First-principles data

| crystal | space group | system | functional | remark | result |
|---|---|---|---|---|---|
| RuIr4 | R-3m, No. 166 | - | optPBE-vdW | - | average DOS within approximately ±0.2 eV of the Fermi level 0.924 states/eV per atom |
| Sr2AlNbO6 | I4/m, No. 87 | - | GGA-PBEsol | - | calculated widest band gap in the vicinity of the Fermi level 3.090 eV; calculated HOMO-LUMO gap 3.090 eV |
| Rh3Ga | Pm-3m | (311) surface, 11.4 Å film | PET-OMat-S (machine-learned potential) | - | surface energy γ 1.84 J m-2 |
| Y2IrPt3Al4 | P-4m2, No. 115 | substitutional Ta on the Y site (TaY), site fraction 1/8 | GGA-PBEsol | - | average DOS within approximately ±0.4 eV of the Fermi level 0.546 states/eV per atom |
| PdAu6In2(010) surface | C2/m, No. 12 | 8.2 Å thick film | HSEsol | doubtful: it includes the strain energy of another functional's geometry | surface energy γ 1.21 J m-2 |
| Mo2VSe6 | Cm, No. 8 | freestanding sheet, 2-layer-thick film | r²SCAN+rVV10 | - | net spin moment 0.10 μB/atom |
| MgNi2O4 | C2/m, No. 12 | - | r²SCAN+rVV10 | - | near-EF spin polarization 99.95 %; maximum site-projected spin moment 0.918 μB |
| Nb8Mo | - | (110) film, about 14 Å thick | GGA-PBEsol | - | unit cell dimension a 3.247 angstrom; lattice parameter b 13.82 angstrom; average nearest-neighbor distance 2.761 angstrom; thickness between the outermost atoms 11.37 angstrom |